According to r2SCAN+rVV10, the (013) La3Mg7In4 surface in Immm has a surface energy of 1.02 J m⁻².